DFT results

Calculations on the (110) surface of Fe2PtPd (P4/mmm) (7.6 Å film) with HSE (remark: doubtful: the run may have ended in a false, metastable or unconverged electronic or spin state) yield a density of states within about 0.2 eV of the Fermi level of 0.288 states/eV per atom, a spin polarisation near the Fermi level of -30.08 % and a largest spin moment on one atom of 3.537 μB.
With r²SCAN, we obtain for cubic Cu3BiS4 (P-43m) a density of states within about 0.4 eV of the Fermi level of 0.588 states/eV per atom.
With r²SCAN, we obtain for the monoclinic SrCaAg(001) surface (C2/m) (14.5-Å-thick slab) a work function of 2.70 eV.
Calculations on an atomically thin sheet of monoclinic Zr2SSeTe2 (Pm) (thickness of 3 layers) with DFT-LDA yield a work function of 5.10 eV.